Computed values

At the PET-MAD-S 1.6 (machine-learned potential) level, an I_Te center (next to 2 Bi, 3 K and 1 Sc) in BiScK2Te4 (P2/m) (site fraction 1/16) shows a substitution energy E_sub of -0.3 eV.
According to MACE-MPA-0+D3(BJ) (machine-learned potential), Bi substituting for Pt in Li2PtH6 (Fm-3m) (1 in 8) has a substitution energy E_sub of 6.3 eV.
At the r2SCAN+rVV10 level, a Nb_W center (site 2 of 2) in VMoW2Se8 (Pmm2) (site fraction 1/4) shows a substitution energy E_sub of -1.0 eV.
According to DFT (r2SCAN), a Na_Li center in LuLi2KSb2 (P-3m1) (site fraction 1/18) has a substitution energy E_sub of 0.5 eV.
At the DFT (r2SCAN) level, a Li_Au center in AuPt3Sr2Si4 (P-4m2) (site fraction 1/4) shows a substitution energy E_sub of -0.1 eV.
At the DFT (PBEsol) level, Hf substituting for Ba in BaLaTi2O5 (P4/mmm) (1 in 4) shows a substitution energy E_sub of 4.2 eV.
At the DFT (PBEsol) level, Cd substituting for Zn in MgHg2Zn2Se5 (I-4m2) (1 in 10) shows a substitution energy E_sub of 0.1 eV.
According to DFT (PBEsol), a Cd_Bi center in VBiZn2O6 (P-1) (site fraction 1/4) has a substitution energy E_sub of 2.5 eV.
At the hybrid DFT (HSE06) level, Nb substituting for Ti in NiAs-type TiSe (P63/mmc) (1 in 18) shows a substitution energy E_sub of 0.9 eV.
At the r2SCAN+SOC level, a Ga_Al center in Al12V (Im-3) (site fraction 1/24) (remark: doubtful: it includes the strain energy of another functional's geometry) shows a substitution energy E_sub of 0.0 eV.
According to hybrid DFT (HSE06), a Hf_La center in PtLaAs (P-6m2) (site fraction 1/12) (remark: doubtful: it includes the strain energy of another functional's geometry) has a substitution energy E_sub of 2.3 eV.
At the hybrid DFT (HSE06) level, a Sn_In center (next to 3 Cu, 3 In and 8 Ni) in In4Cu3Ni5 (P3m1) (site fraction 1/12) (remark: doubtful: it includes the strain energy of another functional's geometry) shows a substitution energy E_sub of -0.1 eV.
According to r2SCAN+D3(BJ), an I_Cl center in Bi4BaO6Cl2 (I4/mmm) (site fraction 1/4) has a substitution energy E_sub of 0.9 eV.
At the OFR2 level, an In_Cd center in Hg2CdSeTe2 (C2) (site fraction 1/4) (remark: doubtful: it includes the strain energy of another functional's geometry) shows a substitution energy E_sub of 0.4 eV.
According to DFT (r2SCAN), a Zr_Sc center in AlScLu2O6 (R3) (site fraction 1/4) has a substitution energy E_sub of 1.8 eV.
According to DFT (r2SCAN), In substituting for P (site 2 of 5) in BeP2 (C2/c) (1 in 32) has a substitution energy E_sub of 2.4 eV.